Calculated properties

According to binary-encounter-Bethe (BEB) theory on G0W0 levels//ωB97X-D3(BJ), gaseous GaMeEt (name: ethyl(methyl)gallium) (remark: not checked against measurements) has an electron energy at the peak of the ionization cross section of 70 eV.

At the r²SCAN level, an O atom (bonded to 3 Ga; 2.95 Å from the defect) at an O vacancy (charge 0; the missing O was bonded to 2 Ga and 1 Zn; nearest metals Ga at 1.2 Å, Ga at 1.6 Å, Zn at 2.5 Å, Ga at 3.1 Å and Ga at 3.3 Å) in amorphous oxide of Ga and Zn in the atomic ratio 5:1 (remark: not checked against measurements; a learned potential made the glass; with the core hole its sign may differ) shows an initial-state O 1s binding-energy shift (relative to its element's mean in the defect-free film) of 0.43 eV and an initial-state O 1s binding-energy shift (relative to the same atom without the defect) of -0.25 eV.

At the HSE level, a defect pair of Hf substituting for Ga and a vacant Ga site in beta-Ga2O3 (charge 0, spin 1, on the Ga site with 4 O at a mean 1.84 Å and the Ga site with 4 O at a mean 1.84 Å, about C2h symmetry, nucleus: Hf with 6 O at 2.06 Å, part of the defect, 3.68 Å from the atom with the most spin) (remark: the isotropic part lacks core polarization) shows an isotropic ¹⁷⁷Hf hyperfine coupling a of -0.46 MHz and an axial ¹⁷⁷Hf hyperfine coupling b (A∥ = a + 2b) of 0.06 MHz.

According to rev-vdW-DF2, the band of the symmetric Mo-O stretch of O bonded to Hf and Mo (one mode per cell) at the reacting site after the step O-H* + MoO2Cl2 → O-MoO2Cl* + HCl on hydroxylated monoclinic HfO2(-111), with 2.3 terminal OH and 2.3 bridging OH per nm² (1.3 nm² cell) (remark: not checked against measurements; the product may have lower forms) has an infrared intensity (per cell, field normal to the surface) of 56 km/mol.

According to binary-encounter-Bethe (BEB) theory on Hartree-Fock orbitals with an ωB97M-V threshold, gaseous TeBr2 (name: tellurium dibromide) (remark: this method missed its lab check) has a peak total electron-impact ionization cross section of 12.9 Å².

At the RPBE//rev-vdW-DF2 level, the reaction MoH2Cp2* → MoH2(cyclo[CCHCHCHCH])(Cp)* + H* on Mo(321) (remark: an adsorbate's ring lies on the surface, and has nearly left its metal; it probably has a faster way to split) shows an activation barrier from the adsorbed reactant of 0.81 eV.

At the r²SCAN on HSE06 geometries level, Ga on Si's site next to Sc on Si's site in 4H-SiC (P63mc) (4H polytype, charge -1, spin 1/2, on the hexagonal site of Si and the quasi-cubic site of Si, about Cs symmetry, nucleus: C with 4 Si at 1.87 to 1.90 Å, 2.82 Å from the atom with the most spin, mean of 2 alike) shows a net spin on the atom (in its Voronoi cell) of 0.054 electrons.

At the transition-state theory on rev-vdW-DF2//r²SCAN+rVV10 level, the reaction O-Fe(C5H5)* + N2H4 → O-Fe(NHNH2)* + CpH (co-reactant's ligand exchange; following O-H* + FeCp2 → O-Fe(C5H5)* + CpH; the grafted Fe is bonded to one O and one OH of the surface) on α-cristobalite SiO2(101) surface with a single-silanol density of 4.9 nm⁻² (1.63 nm² cell) (remark: r2SCAN+rVV10 missed its lab check on barriers; a lower path may exist; the products lie above the transition state) shows a log10 of the rate constant of crossing the barrier in s⁻¹ (from the adsorbed state, 400 °C) of 3.6.

According to HSE, a defect pair of Ga substituting for Al and a vacant N site in wurtzite AlN (#186) (net spin 0 μB at charge +3 and 1 μB at charge +2) (remark: such energies were too low in their lab check) has a vertical emission energy if radiative (electron capture at charge +3) of 3.56 eV and a vertical photoionization energy (hole release from charge +3) of 2.03 eV.

According to PBEsol ΔSCF on r²SCAN+rVV10 geometries, an O atom (in C4CoO4; bonded to C, and to Si of the surface) of reacted Co2(CO)8 (split into 2 × C4CoO4 (on Co and Si)) on uncovered (111) face of CoSi2 with a terminal silicon–cobalt–silicon trilayer (coverage 0.91 per nm²) (remark: not checked against measurements; other products may be lower) has a core-level O 1s binding-energy shift (relative to O bonded to C in gaseous Co2(CO)8, a mean over 6 such atoms, after adding the adsorbate-free surface's work function) of -2.58 eV.

According to HISS + transition-state theory with r²SCAN prefactors, H_i in a-In-Ga-Zn-O (In:Ga:Zn = 1:1:2) (remark: a learned potential made the glass; the activation energy is too high, to judge by measurements) has a standard deviation over samples of the activation energy of the defect's diffusivity (charge +1, 100 to 400 °C) of 0.17 eV.

At the RPBE on rescaled r²SCAN geometries level, the V_C–Cl complex in V2AlC (#194) (Cl next to 6 V, including the vacancy's formation, Cl taken from HCl with release of H2, removed C referred to the pure element) (remark: not checked against measurements) shows a solution energy (without zero-point energy) of 4.96 eV and a solution energy (with zero-point energy from r2SCAN) of 4.99 eV.

At the r²SCAN+rVV10 with HSE06 band edges level, Ag on As's site in monoclinic As2Se3 (P21/c) (on the 4e site with 3 Se neighbours at a mean 2.42 Å) (remark: a charge may not be stable) shows a zero phonon line (hole capture at charge -1) of 1.02 eV, a relaxation energy (hole capture at charge -1) of 0.50 eV and a classical barrier to nonradiative capture (hole capture at charge -1) of 0.13 eV.

According to HSE06 on r²SCAN geometries, an O atom (bonded to 1 In and 2 Ga; 2.48 Å from the defect) at an O vacancy holding one H (charge -1; as H on metal; the missing O was bonded to 2 In and 1 Ga; nearest metals Ga at 1.5 Å, In at 1.8 Å, In at 2.3 Å, Ga at 3.0 Å and Ga at 3.3 Å) in amorphous oxide of In and Ga in the atomic ratio 1:1 (remark: such values missed their lab check; a learned potential made the glass; it may ionize in a larger cell; metals trap two of the electrons, and in HSE06 such forms are almost never as stable as charge +1) has a quadrupole coupling C_Q of ¹⁷O of 4.15 MHz.

According to r²SCAN on HSE06 geometries, a defect pair of Sc substituting for Mg and Sc substituting for Mg in rock-salt MgO (charge 0, spin 1, about D2h symmetry, nucleus: Sc with 6 O at 2.17 to 2.25 Å, part of the defect and with the most spin, mean of 2 alike) has a net spin on the atom (in its Voronoi cell) of 0.752 electrons.

At the r²SCAN level, the recoil ejection of O from the surface of fluorinated α-Al2O3(0001), with 15.3 bridging F per nm² (kick 25° from the outward normal at a random open azimuth to the O atom, which has 4 O-Al bonds to the surface and lies 2.07 Å below the highest atom, 1.37 nm² cell at 0 K) (remark: not checked against measurements) shows a frozen-atom removal energy (to take neutral O far away with every atom frozen) of 10.41 eV.

At the binary-encounter-Bethe (BEB) theory on G0W0 levels//ωB97X-D3(BJ) level, gaseous TeHBr (name: bromohydridotellurium) (remark: not checked against measurements) shows a total electron-impact ionization cross section at 10 eV of 0.408 Å², a total electron-impact ionization cross section at 12 eV of 1.22 Å², a total electron-impact ionization cross section at 15 eV of 3.18 Å², a total electron-impact ionization cross section at 20 eV of 5.81 Å², a total electron-impact ionization cross section at 30 eV of 8.81 Å² and a total electron-impact ionization cross section at 50 eV of 10.4 Å².

At the r²SCAN+rVV10 level, an isolated Pb atom on 2×1-reconstructed Si(100) with each dimer atom capped by one Cl (remark: the adatom is metastable, as it's lower once it enters or rearranges the surface; may depend on the cell and k-mesh) shows a distance to the nearest Cl atom (at its lowest site) of 2.92 Å, a height above the clean surface's outermost atom (at its lowest site) of -0.03 Å, a Bader charge (at its lowest site) of 0.81 e and a magnitude of its Hirshfeld spin moment (at its lowest site) of 0.64 μB.

At the ωB97X-D3(BJ) level, the gas-phase protolysis NiCl2 + HN(CH3)2 → Ni(N(CH3)2)Cl + HCl shows a Ni-Cl distance (reacting bond in the first reactant) of 2.07 Å, a Ni-Cl Mayer bond order (reacting bond in the first reactant) of 1.15, a Hirshfeld charge on the Ni in the first reactant of 0.41 e, a H-N distance (reacting bond in the second reactant) of 1.01 Å and a H-N Mayer bond order (reacting bond in the second reactant) of 0.98.

At the HSE06 ΔSCF on r²SCAN+rVV10 geometries level, a C atom (in C5H7O2, which has no bond to the surface; bonded to O and 2 C; one of 2 alike) of reacted acetylacetone (enol) (split into C5H7O2 (with no bond to the surface) and H (on N)) on GaN(10-10), with one NH2 on each top Ga and one H on each top N (coverage 1.01 per nm²) (remark: its lab check passed, but had no case like this; other products may be lower) shows a core-level C 1s binding energy (from the vacuum level of the adsorbate-free surface, calibrated to one measured line) of 291.00 eV.

At the r²SCAN+rVV10 with HSE06 band edges level, interstitial Ru in galena (PbS) (Fm-3m) (remark: a lower state may be missing; spin-orbit coupling matters here, and is left out; less sure for a partly filled d or f shell; a charge may not be stable; this method missed its lab check) shows a transition level above valence band (+3/+2) of 0.23 eV and a transition level below conduction band (+3/+2) of 0.57 eV.

At the r²SCAN level, a defect pair of La substituting for Zr and Ta substituting for Hf in ordered Hf0.5Zr0.5O2 (#7) (polar orthorhombic phase, Hf and Zr in alternate (001) planes, charge 0) (remark: such values missed their lab check) shows an initial-state O 1s binding-energy shift from the perfect crystal (one atom 3.1 Å from the defect's centre) of -0.06 eV, an initial-state O 1s binding-energy shift from the perfect crystal (one atom 3.2 Å from the defect's centre) of -0.32 eV, an initial-state O 1s binding-energy shift from the perfect crystal (one atom 3.4 Å from the defect's centre) of 0.15 eV, an initial-state O 1s binding-energy shift from the perfect crystal (one atom 3.5 Å from the defect's centre) of -0.27 eV, an initial-state O 1s binding-energy shift from the perfect crystal (one atom 3.7 Å from the defect's centre) of 0.17 eV and an initial-state O 1s binding-energy shift from the perfect crystal (one atom 3.8 Å from the defect's centre) of 0.42 eV.

At the GGA-PBEsol level, Ag diffusion along the coincidence interface of Cu(111) with Ta-terminated trigonal Ta2N(0001) (matched at 13:9 surface cells, rotated by 13.9°, Ta2N strained by -1.2% and -1.2%) (remark: the same calculation in r2SCAN missed its lab check; an idealized interface) shows an activation energy including any defect formation (along [-101]) of 1.78 eV, an activation energy including any defect formation (along [1-21]) of 1.78 eV, an activation energy in the easiest direction minus the bulk's of -0.14 eV and an activation energy in the easiest direction minus the bulk's, plus the segregation energy of -0.35 eV.

At the r²SCAN+rVV10 level, the reaction Nb-O + CH3OH → Nb-OCH3 + H-O of one molecule with one Nb-O bond in Nb2O5 (amorphous) (at one 2.15 Å bond picked as typical, with the attacked Nb bonded to 6 O, and the leaving O to 3 Nb at angles of 118° and 131° to the bond, at the transition state) (remark: a learned potential made the glass; other bonds change too; the attacked bond doesn't fully break) shows a Bader charge of the attacked Nb of 2.85 e, a Bader charge of the leaving O of -1.30 e, a Bader charge of the molecule's O of -1.16 e and a Bader charge of the transferred H of 0.66 e.